Simulation summary

MACE-MPA-0 (machine-learned potential) predicts that SrPdAuSi2 in I-4m2, tetragonal (under uniaxial strain of -1.2% in the [110] direction) (remark: without LO-TO splitting) has a highest optical phonon frequency at Γ of 315 1/cm.